ZrFe4Au (F-43m, cubic) (-1.5% isotropic strain within the (001) plane) was studied in MACE-MPA-0 (machine-learned potential), where its energy relative to the unstrained cell equals 5.576 meV/atom and its mean in-plane stress, positive in tension equals -4.264 GPa. ZnGa2STe2Se (P1, triclinic) (-1.6% isotropic strain within the (100) plane) was studied in r²SCAN, where its energy relative to the unstrained cell equals 3.361 meV/atom and its mean in-plane stress, positive in tension equals -1.278 GPa. Within GGA-PBEsol, Al4NP2Sb (P-4m2) (+1.6% biaxial strain in the (110) plane) is found to have an energy relative to the unstrained cell of 4.218 meV/atom, a mean in-plane stress, positive in tension of 2.165 GPa and a density of states within about 0.2 eV of the Fermi level of 0.056 states/eV per atom. zinc-blende cadmium monosulfide (F-43m, cubic) (+0.5% uniaxial deformation along [001]) was studied in Stillinger-Weber (force field), where its energy relative to the unstrained cell equals 0.172 meV/atom and its uniaxial stress, positive in tension equals 0.444 GPa. Within LAK, SrAl2C2 (P-3m1) (+1% biaxial strain in the (0001) plane) is found to have an energy relative to the unstrained cell of 2.523 meV/atom and a mean in-plane stress, positive in tension of 2.893 GPa. Fr2AsCl5 (I4mm, tetragonal) (+0.75% isotropic strain within the (001) plane) was studied in PET-MAD-S 1.6 (machine-learned potential), where its energy relative to the unstrained cell equals 0.641 meV/atom and its mean in-plane stress, positive in tension equals 0.431 GPa. Within PET-OMat-S (machine-learned potential), Ni6Ge2Si (P-62m, hexagonal) (-1% isotropic strain within the (0001) plane) is found to have an energy relative to the unstrained cell of -0.045 meV/atom and a mean in-plane stress, positive in tension of 0.055 GPa. CuAl2-type AgIn2 (-1% isotropic strain within the (001) plane) was studied in PET-MAD-S 1.6 (machine-learned potential), where its energy relative to the unstrained cell equals 1.026 meV/atom and its mean in-plane stress, positive in tension equals -0.723 GPa. WOCl4 (tungsten tetrachloride oxide) (I4, tetragonal) (-0.5% isotropic strain within the (001) plane) was studied in rVV10, where its energy relative to the unstrained cell equals 0.114 meV/atom and its mean in-plane stress, positive in tension equals -0.155 GPa. ZnIn4N4S (R3m, rhombohedral) (+2% biaxial strain parallel to (0001), zero out-of-plane strain) was studied in GGA-PBEsol, where its energy relative to the unstrained cell equals 11.34 meV/atom and its mean in-plane stress, positive in tension equals 5.380 GPa. Within r²SCAN, NaScBi2O6 (R3, rhombohedral) (+1.5% isotropic strain within the (0001) plane) is found to have an energy relative to the unstrained cell of 4.349 meV/atom and a mean in-plane stress, positive in tension of 3.279 GPa. Within PET-MAD-S 1.6+D3(BJ) (machine-learned potential), AgGa3As2Se2 (P-4m2, tetragonal) (+2.4% isotropic strain within the (110) plane) is found to have an energy relative to the unstrained cell of 6.532 meV/atom and a mean in-plane stress, positive in tension of 1.818 GPa. YPdP (P63/mmc, hexagonal) (+3% biaxial strain parallel to (0001), zero out-of-plane strain) was studied in PET-OMat-S (machine-learned potential), where its energy relative to the unstrained cell equals 31.09 meV/atom and its mean in-plane stress, positive in tension equals 8.119 GPa. Within vdW-DF-cx, MoSeTe (R3m) (-1.5% biaxial strain in the (0001) plane) is found to have an energy relative to the unstrained cell of 6.033 meV/atom and a mean in-plane stress, positive in tension of -2.917 GPa. Within PBEsol+D3(BJ), SiC (Cmmm) (-0.8% biaxial strain in the (001) plane) is found to have an energy relative to the unstrained cell of 1.690 meV/atom and a mean in-plane stress, positive in tension of -2.340 GPa. Within GGA-PBEsol, CdZn5SSe5 (Cm) (+3.6% shear strain between [001] and [010]) is found to have an energy relative to the unstrained cell of 2.107 meV/atom and a shear stress of 0.828 GPa. Within GGA-PBEsol, CdZnS2 (R3m) (+1.5% shear strain between [0001] and [11-20]) is found to have an energy relative to the unstrained cell of 0.299 meV/atom and a shear stress of 0.293 GPa. ordered Mg0.2Cd0.8S0.4Se0.6 (Imm2, orthorhombic) (-3% isotropic strain within the (001) plane) was studied in PET-OMat-S (machine-learned potential), where its energy relative to the unstrained cell equals 7.513 meV/atom and its mean in-plane stress, positive in tension equals -1.469 GPa. Within GFN1-xTB (tight binding), wurtzite indium monophosphide (P63mc, hexagonal) (-4.5% isotropic strain within the (10-10) plane) is found to have an energy relative to the unstrained cell of 39.70 meV/atom and a mean in-plane stress, positive in tension of -5.318 GPa. Within GFN1-xTB (tight binding), ordered Sn0.5Ge0.25Si0.25 (R3m, rhombohedral) (-3% isotropic strain within the (0001) plane) is found to have an energy relative to the unstrained cell of 16.99 meV/atom and a mean in-plane stress, positive in tension of -3.281 GPa. stannite CZGeSe (+2% isotropic strain within the (001) plane) was studied in MACE-MPA-0 (machine-learned potential), where its energy relative to the unstrained cell equals 3.556 meV/atom and its mean in-plane stress, positive in tension equals 1.241 GPa. Within MS-B86bl, magnesium aluminium oxide spinel (-1.6% isotropic strain within the (111) plane) is found to have an energy relative to the unstrained cell of 7.113 meV/atom and a mean in-plane stress, positive in tension of -7.216 GPa. Within MS2, Al2BAs3 (P3m1) (+1% uniaxial strain along [0001], other dimensions held) is found to have an energy relative to the unstrained cell of 1.242 meV/atom and a uniaxial stress, positive in tension of 2.038 GPa. Within GGA-PBEsol, ordered Ga0.5Al0.5N (P4/nmm, tetragonal) (+0.8% isotropic strain within the (001) plane) is found to have an energy relative to the unstrained cell of 1.278 meV/atom and a mean in-plane stress, positive in tension of 3.253 GPa. MgCd2Se3 (Cmc21) (+2% biaxial strain in the (001) plane) was studied in PET-OMAD-S (machine-learned potential), where its energy relative to the unstrained cell equals 5.098 meV/atom and its mean in-plane stress, positive in tension equals 1.502 GPa. Within GFN1-xTB (tight binding), zinc-blende aluminium arsenide (F-43m, cubic) (+1% isotropic strain within the (111) plane) is found to have an energy relative to the unstrained cell of 1.671 meV/atom and a mean in-plane stress, positive in tension of 1.232 GPa. Within MS0, Al3BN4 (P-43m, cubic) (+1% biaxial strain parallel to (110), zero out-of-plane strain) is found to have an energy relative to the unstrained cell of 2.948 meV/atom and a mean in-plane stress, positive in tension of 5.782 GPa. Within PET-OMAD-S (machine-learned potential), ordered Sn0.25Si0.75 (P-3m1, trigonal) (+4.5% uniaxial deformation along [0001]) is found to have an energy relative to the unstrained cell of 18.78 meV/atom and a uniaxial stress, positive in tension of 5.613 GPa. BaZrAsPO8 (Cm) (-2.4% biaxial strain in the (001) plane) was studied in r²SCAN, where its energy relative to the unstrained cell equals 6.948 meV/atom and its mean in-plane stress, positive in tension equals -3.034 GPa. Within r²SCAN, NaIrTe2 (P63/mmc, hexagonal) (-1.5% isotropic strain within the (0001) plane) is found to have an energy relative to the unstrained cell of 5.126 meV/atom and a mean in-plane stress, positive in tension of -2.122 GPa. Within r²SCAN, Mg3HgS4 (P-43m) (-2.25% uniaxial strain along [001]) is found to have an energy relative to the unstrained cell of 1.087 meV/atom and a uniaxial stress, positive in tension of -0.626 GPa. Within r²SCAN, Cs4ZnP2 (R-3m) (-1.6% biaxial strain in the (0001) plane) is found to have an energy relative to the unstrained cell of 2.347 meV/atom and a mean in-plane stress, positive in tension of -0.560 GPa.